Calculated properties

- C30H26N4S4 (space group P-1): r2SCAN with spin–orbit coupling valence spin splitting 0.00 meV, valence spin splitting coefficient α 0.00 eV Å, conduction spin splitting 0.00 meV, conduction spin splitting coefficient α 0.00 eV Å